Calculated properties

Experimentally, Sc2O3 (Ia-3) has an electronic permittivity of 3.96 (square of refractive index). r²SCAN gives scandia (Amm2) a r2SCAN-calculated ε_inf of 3.82. r²SCAN gives LiC5 (C2/m) a shear modulus μ of 123 GPa and a Young's modulus of elasticity of 295 GPa. r²SCAN gives the (110) surface of Hf2GeO6 (P42/mnm) a surface energy per unit area of 1.09 J/m². r²SCAN gives zircon-type scandium vanadate (I4_1/amd) a formation energy per atom of -3.14 eV atom⁻¹. r²SCAN gives YNbB4 (P6/mmm) a D_calc of 5.98 g/cm3, a formation energy ΔEcp relative to the most competing phases of -57 meV/atom, an E_coh per atom of 6.68 eV atom⁻¹ and a total density of states (TDOS) at EF of 0.16 per eV per atom. r2SCAN, static, by perturbation theory predicts that Zn2GeS4 (I-4) has a static powder d_eff of 15.40 pm/V and a maximum static SHG coefficient for parallel polarizations of 21.04 pm/V. HSE06 predicts that NaAgTiSe3 (P-31m) has a calculated direct gap Eg^dir of 1.46 eV. HSE06 gives Pb2FeOsO6 (R3) a calculated bandgap of 1.74 eV.